{"compound": "cation-codoped polar orthorhombic ZrO₂ containing La (6.25% of cation sites) and W (3.12% of cation sites)", "system": "no applied stress, random alloy modelled by one Zr₂₉La₂WO₆₄ SQS, single-domain, axis convention: 1 the longest axis, 3 parallel to P on the fluorite-referenced branch", "method": "r2SCAN meta-GGA", "remark": "not checked against measurements", "elastic stiffness coefficient c11 (Voigt notation) [GPa]": 270, "elastic stiffness coefficient c22 (Voigt notation) [GPa]": 346, "elastic stiffness coefficient c33 (Voigt notation) [GPa]": 350, "elastic stiffness coefficient c23 (Voigt notation) [GPa]": 117, "elastic stiffness coefficient c13 (Voigt notation) [GPa]": 84, "elastic stiffness coefficient c12 (Voigt notation) [GPa]": 101}
{"compound": "wurtzite GaN with Sc on 58.3% of the cation sites", "system": "stress-free, one quasi-random Sc28Ga20N48 cell, single domain", "method": "DFT-LDA", "remark": "not checked against measurements", "elastic stiffness coefficient c11 (Voigt notation) [GPa]": 270, "elastic stiffness coefficient c12 (Voigt notation) [GPa]": 179, "elastic stiffness coefficient c13 (Voigt notation) [GPa]": 135, "elastic stiffness coefficient c33 (Voigt notation) [GPa]": 126, "elastic stiffness coefficient c44 (Voigt notation) [GPa]": 105}
{"compound": "wurtzite GaN co-doped with Mg (8.33% of cation sites) and Hf (8.33% of cation sites)", "system": "(0001) film, εxx = εyy = 0%, single SQS cell (Ga₄₀Mg₄Hf₄N₄₈), single ferroelectric domain", "method": "DFT (PBEsol)", "remark": "not checked against measurements", "elastic stiffness coefficient c11 (Voigt notation) [GPa]": 305, "elastic stiffness coefficient c12 (Voigt notation) [GPa]": 128, "elastic stiffness coefficient c13 (Voigt notation) [GPa]": 102, "elastic stiffness coefficient c33 (Voigt notation) [GPa]": 304, "elastic stiffness coefficient c44 (Voigt notation) [GPa]": 81}
{"compound": "wurtzite GaN co-doped with Mg (25% of cation sites) and W (8.33% of cation sites)", "system": "fully relaxed, single Ga₃₂Mg₁₂W₄N₄₈ SQS, single domain", "method": "DFT (PBEsol)", "remark": "not checked against measurements", "elastic stiffness coefficient c11 (Voigt notation) [GPa]": 257, "elastic stiffness coefficient c12 (Voigt notation) [GPa]": 108, "elastic stiffness coefficient c13 (Voigt notation) [GPa]": 89, "elastic stiffness coefficient c33 (Voigt notation) [GPa]": 257, "elastic stiffness coefficient c44 (Voigt notation) [GPa]": 69}
{"compound": "HfO₂ (polar orthorhombic Pca2₁) doped with Cr on 18.8% of the cation sublattice and charge-balanced by vacancies on 4.69% of O sites", "system": "no applied stress, random alloy modelled by one Hf₂₆Cr₆O₆₁ SQS, single-domain, axis convention: 1 the longest axis, 3 parallel to P on the fluorite-referenced branch", "method": "r2SCAN+rVV10", "remark": "not checked against measurements", "elastic stiffness coefficient c11 (Voigt notation) [GPa]": 293, "elastic stiffness coefficient c22 (Voigt notation) [GPa]": 373, "elastic stiffness coefficient c33 (Voigt notation) [GPa]": 356, "elastic stiffness coefficient c23 (Voigt notation) [GPa]": 120, "elastic stiffness coefficient c13 (Voigt notation) [GPa]": 93, "elastic stiffness coefficient c12 (Voigt notation) [GPa]": 132}
{"compound": "polar orthorhombic (Pca21) ZrO2 with Al on 6.25% of the cation sites, compensating vacancies on 1.56% of the O sites and uncompensated vacancies on 1.56% of the O sites", "system": "stress-free, one quasi-random Zr30Al2O62 cell, single domain, axis 1 the long one and 3 along the polarization as counted from fluorite", "method": "r2SCAN meta-GGA", "remark": "not checked against measurements", "elastic stiffness coefficient c11 (Voigt notation) [GPa]": 305, "elastic stiffness coefficient c22 (Voigt notation) [GPa]": 371, "elastic stiffness coefficient c33 (Voigt notation) [GPa]": 374, "elastic stiffness coefficient c23 (Voigt notation) [GPa]": 126, "elastic stiffness coefficient c13 (Voigt notation) [GPa]": 92, "elastic stiffness coefficient c12 (Voigt notation) [GPa]": 120}
{"compound": "polar orthorhombic (Pca21) ZrO2", "system": "(101) film at +2% biaxial strain, single domain, axis 1 the long one and 3 along the polarization as counted from fluorite", "method": "r2SCAN+rVV10", "remark": "not checked against measurements", "elastic stiffness coefficient c11 (Voigt notation) [GPa]": 311, "elastic stiffness coefficient c22 (Voigt notation) [GPa]": 385, "elastic stiffness coefficient c33 (Voigt notation) [GPa]": 370, "elastic stiffness coefficient c23 (Voigt notation) [GPa]": 116, "elastic stiffness coefficient c13 (Voigt notation) [GPa]": 86, "elastic stiffness coefficient c12 (Voigt notation) [GPa]": 104}
{"compound": "wurtzite Al0.75Sc0.25N with Zn on 2.08% of the cation sites and Zr on 2.08% of the cation sites", "system": "stress-free, one quasi-random Al34Sc12ZrZnN48 cell, single domain", "method": "DFT-LDA", "remark": "not checked against measurements", "elastic stiffness coefficient c11 (Voigt notation) [GPa]": 319, "elastic stiffness coefficient c12 (Voigt notation) [GPa]": 154, "elastic stiffness coefficient c13 (Voigt notation) [GPa]": 137, "elastic stiffness coefficient c33 (Voigt notation) [GPa]": 227, "elastic stiffness coefficient c44 (Voigt notation) [GPa]": 99}
{"compound": "polar orthorhombic (Pca21) Hf0.5Zr0.5O2 with Y on 12.5% of the cation sites and W on 6.25% of the cation sites", "system": "stress-free, one quasi-random Hf13Zr13Y4W2O64 cell, single domain, axis 1 the long one and 3 along the polarization as counted from fluorite", "method": "r2SCAN meta-GGA", "remark": "not checked against measurements", "elastic stiffness coefficient c11 (Voigt notation) [GPa]": 291, "elastic stiffness coefficient c22 (Voigt notation) [GPa]": 359, "elastic stiffness coefficient c33 (Voigt notation) [GPa]": 358, "elastic stiffness coefficient c23 (Voigt notation) [GPa]": 118, "elastic stiffness coefficient c13 (Voigt notation) [GPa]": 84, "elastic stiffness coefficient c12 (Voigt notation) [GPa]": 111}
{"compound": "wurtzite Al₀.₆₇Sc₀.₃₃N alloyed with In at 16.7% of the cation sites", "system": "fully relaxed, single Al₂₄Sc₁₆In₈N₄₈ SQS, single domain", "method": "DFT (PBEsol)", "remark": "not checked against measurements", "elastic stiffness coefficient c11 (Voigt notation) [GPa]": 269, "elastic stiffness coefficient c12 (Voigt notation) [GPa]": 139, "elastic stiffness coefficient c13 (Voigt notation) [GPa]": 124, "elastic stiffness coefficient c33 (Voigt notation) [GPa]": 191, "elastic stiffness coefficient c44 (Voigt notation) [GPa]": 81}
{"compound": "wurtzite polymorph of BeO", "system": "stress-free, single domain", "method": "DFT (PBEsol)", "remark": "not checked against measurements", "elastic stiffness coefficient c11 (Voigt notation) [GPa]": 437, "elastic stiffness coefficient c12 (Voigt notation) [GPa]": 125, "elastic stiffness coefficient c13 (Voigt notation) [GPa]": 89, "elastic stiffness coefficient c33 (Voigt notation) [GPa]": 475, "elastic stiffness coefficient c44 (Voigt notation) [GPa]": 138}
{"compound": "Hf₀.₅Zr₀.₅O₂ (polar orthorhombic Pca2₁) doped with Y on 6.25% of the cation sublattice and charge-balanced by vacancies on 1.56% of O sites", "system": "(111) layer strained biaxially by -2%, random alloy modelled by a single Hf₁₅Zr₁₅Y₂O₆₃ SQS, no domain walls, long axis as 1 and polarization direction as 3, fluorite taken as the nonpolar reference", "method": "r2SCAN+rVV10", "remark": "not checked against measurements", "elastic stiffness coefficient c11 (Voigt notation) [GPa]": 414, "elastic stiffness coefficient c22 (Voigt notation) [GPa]": 401, "elastic stiffness coefficient c33 (Voigt notation) [GPa]": 389, "elastic stiffness coefficient c23 (Voigt notation) [GPa]": 138, "elastic stiffness coefficient c13 (Voigt notation) [GPa]": 141, "elastic stiffness coefficient c12 (Voigt notation) [GPa]": 178}
{"compound": "HfO₂ (polar orthorhombic Pca2₁) doped with Sr on 6.25% of the cation sublattice and charge-balanced by vacancies on 3.12% of O sites", "system": "(111) layer strained biaxially by +2%, random alloy modelled by a single Hf₃₀Sr₂O₆₂ SQS, no domain walls, long axis as 1 and polarization direction as 3, fluorite taken as the nonpolar reference", "method": "DFT (PBEsol)", "remark": "not checked against measurements; the polar phase is strongly distorted", "elastic stiffness coefficient c11 (Voigt notation) [GPa]": 280, "elastic stiffness coefficient c22 (Voigt notation) [GPa]": 347, "elastic stiffness coefficient c33 (Voigt notation) [GPa]": 357, "elastic stiffness coefficient c23 (Voigt notation) [GPa]": 105, "elastic stiffness coefficient c13 (Voigt notation) [GPa]": 82, "elastic stiffness coefficient c12 (Voigt notation) [GPa]": 97}
{"compound": "polar orthorhombic HfO₂ (space group Pca2_1) with 12.5% of the cations replaced by Sc and 6.25% of the anions replaced by F", "system": "no applied stress, random alloy modelled by one Hf₂₈Sc₄O₆₀F₄ SQS, single-domain, axis convention: 1 the longest axis, 3 parallel to P on the fluorite-referenced branch", "method": "r2SCAN+rVV10", "remark": "not checked against measurements", "elastic stiffness coefficient c11 (Voigt notation) [GPa]": 393, "elastic stiffness coefficient c22 (Voigt notation) [GPa]": 396, "elastic stiffness coefficient c33 (Voigt notation) [GPa]": 395, "elastic stiffness coefficient c23 (Voigt notation) [GPa]": 130, "elastic stiffness coefficient c13 (Voigt notation) [GPa]": 111, "elastic stiffness coefficient c12 (Voigt notation) [GPa]": 149}
{"compound": "wurtzite Ga₀.₇₅Sc₀.₂₅N alloyed with Al at 16.7% of the cation sites", "system": "fully relaxed, single Ga₂₈Sc₁₂Al₈N₄₈ SQS, single domain", "method": "r2SCAN+rVV10", "remark": "not checked against measurements", "elastic stiffness coefficient c11 (Voigt notation) [GPa]": 308, "elastic stiffness coefficient c12 (Voigt notation) [GPa]": 144, "elastic stiffness coefficient c13 (Voigt notation) [GPa]": 122, "elastic stiffness coefficient c33 (Voigt notation) [GPa]": 266, "elastic stiffness coefficient c44 (Voigt notation) [GPa]": 85}
{"compound": "wurtzite AlN with Ca on 4.17% of the cation sites and Hf on 4.17% of the cation sites", "system": "stress-free, one quasi-random Al44Ca2Hf2N48 cell, single domain", "method": "DFT (PBEsol)", "remark": "not checked against measurements", "elastic stiffness coefficient c11 (Voigt notation) [GPa]": 341, "elastic stiffness coefficient c12 (Voigt notation) [GPa]": 137, "elastic stiffness coefficient c13 (Voigt notation) [GPa]": 114, "elastic stiffness coefficient c33 (Voigt notation) [GPa]": 300, "elastic stiffness coefficient c44 (Voigt notation) [GPa]": 102}
{"compound": "HfO₂ (polar orthorhombic Pca2₁) doped with Gd on 6.25% of the cation sublattice and charge-balanced by vacancies on 1.56% of O sites", "system": "(001) layer strained biaxially by +1%, random alloy modelled by a single Hf₃₀Gd₂O₆₃ SQS, no domain walls, long axis as 1 and polarization direction as 3, fluorite taken as the nonpolar reference", "method": "r2SCAN+rVV10", "remark": "not checked against measurements", "elastic stiffness coefficient c11 (Voigt notation) [GPa]": 334, "elastic stiffness coefficient c22 (Voigt notation) [GPa]": 382, "elastic stiffness coefficient c33 (Voigt notation) [GPa]": 370, "elastic stiffness coefficient c23 (Voigt notation) [GPa]": 119, "elastic stiffness coefficient c13 (Voigt notation) [GPa]": 99, "elastic stiffness coefficient c12 (Voigt notation) [GPa]": 121}
{"compound": "ZrO₂:Sn (Pca2₁, Sn on 6.25% of cation sites)", "system": "no applied stress, random alloy modelled by one Zr₃₀Sn₂O₆₄ SQS, single-domain, axis convention: 1 the longest axis, 3 parallel to P on the fluorite-referenced branch", "method": "r2SCAN meta-GGA", "remark": "not checked against measurements", "elastic stiffness coefficient c11 (Voigt notation) [GPa]": 292, "elastic stiffness coefficient c22 (Voigt notation) [GPa]": 374, "elastic stiffness coefficient c33 (Voigt notation) [GPa]": 365, "elastic stiffness coefficient c23 (Voigt notation) [GPa]": 114, "elastic stiffness coefficient c13 (Voigt notation) [GPa]": 70, "elastic stiffness coefficient c12 (Voigt notation) [GPa]": 107}
{"compound": "wurtzite AlN with In on 16.7% of the cation sites", "system": "stress-free, one quasi-random Al40In8N48 cell, single domain", "method": "DFT (PBEsol)", "remark": "not checked against measurements", "elastic stiffness coefficient c11 (Voigt notation) [GPa]": 340, "elastic stiffness coefficient c12 (Voigt notation) [GPa]": 130, "elastic stiffness coefficient c13 (Voigt notation) [GPa]": 104, "elastic stiffness coefficient c33 (Voigt notation) [GPa]": 337, "elastic stiffness coefficient c44 (Voigt notation) [GPa]": 95}
{"compound": "polar orthorhombic (Pca21) Hf0.5Zr0.5O2 with Gd on 6.25% of the cation sites and compensating vacancies on 1.56% of the O sites", "system": "(001) film at +3% biaxial strain, one quasi-random Hf15Zr15Gd2O63 cell, single domain, axis 1 the long one and 3 along the polarization as counted from fluorite", "method": "DFT (PBEsol)", "remark": "not checked against measurements", "elastic stiffness coefficient c11 (Voigt notation) [GPa]": 138, "elastic stiffness coefficient c22 (Voigt notation) [GPa]": 312, "elastic stiffness coefficient c33 (Voigt notation) [GPa]": 307, "elastic stiffness coefficient c23 (Voigt notation) [GPa]": 91, "elastic stiffness coefficient c13 (Voigt notation) [GPa]": 43, "elastic stiffness coefficient c12 (Voigt notation) [GPa]": 23}
{"compound": "polar orthorhombic (Pca21) ZrO2 with Y on 6.25% of the cation sites and Nb on 6.25% of the cation sites", "system": "(001) film at +2% biaxial strain, one quasi-random Zr28Y2Nb2O64 cell, single domain, axis 1 the long one and 3 along the polarization as counted from fluorite", "method": "r2SCAN+rVV10", "remark": "not checked against measurements", "elastic stiffness coefficient c11 (Voigt notation) [GPa]": 218, "elastic stiffness coefficient c22 (Voigt notation) [GPa]": 344, "elastic stiffness coefficient c33 (Voigt notation) [GPa]": 333, "elastic stiffness coefficient c23 (Voigt notation) [GPa]": 100, "elastic stiffness coefficient c13 (Voigt notation) [GPa]": 58, "elastic stiffness coefficient c12 (Voigt notation) [GPa]": 58}
{"compound": "polar orthorhombic (Pca21) Hf₀.₅Zr₀.₅O₂", "system": "(111) layer strained biaxially by +1%, random alloy modelled by a single Hf₁₆Zr₁₆O₆₄ SQS, no domain walls, long axis as 1 and polarization direction as 3, fluorite taken as the nonpolar reference", "method": "r2SCAN meta-GGA", "remark": "not checked against measurements", "elastic stiffness coefficient c11 (Voigt notation) [GPa]": 334, "elastic stiffness coefficient c22 (Voigt notation) [GPa]": 394, "elastic stiffness coefficient c33 (Voigt notation) [GPa]": 389, "elastic stiffness coefficient c23 (Voigt notation) [GPa]": 123, "elastic stiffness coefficient c13 (Voigt notation) [GPa]": 91, "elastic stiffness coefficient c12 (Voigt notation) [GPa]": 123}
{"compound": "N-doped Pca2₁ Hf₀.₅Zr₀.₅O₂ with N substituting on 3.12% of the anion sublattice and compensating O vacancies on 1.56% of O sites", "system": "(001) layer strained biaxially by +2%, random alloy modelled by a single Hf₁₆Zr₁₆O₆₁N₂ SQS, no domain walls, long axis as 1 and polarization direction as 3, fluorite taken as the nonpolar reference", "method": "DFT (PBEsol)", "remark": "not checked against measurements", "elastic stiffness coefficient c11 (Voigt notation) [GPa]": 277, "elastic stiffness coefficient c22 (Voigt notation) [GPa]": 356, "elastic stiffness coefficient c33 (Voigt notation) [GPa]": 352, "elastic stiffness coefficient c23 (Voigt notation) [GPa]": 112, "elastic stiffness coefficient c13 (Voigt notation) [GPa]": 84, "elastic stiffness coefficient c12 (Voigt notation) [GPa]": 89}
{"compound": "wurtzite GaN with Sc on 50% of the cation sites, with the dopants filling adjacent basal planes in turn", "system": "stress-free, Ga24Sc24N48 cell, single domain", "method": "r2SCAN+rVV10", "remark": "not checked against measurements", "elastic stiffness coefficient c11 (Voigt notation) [GPa]": 271, "elastic stiffness coefficient c12 (Voigt notation) [GPa]": 119, "elastic stiffness coefficient c13 (Voigt notation) [GPa]": 120, "elastic stiffness coefficient c33 (Voigt notation) [GPa]": 244, "elastic stiffness coefficient c44 (Voigt notation) [GPa]": 58}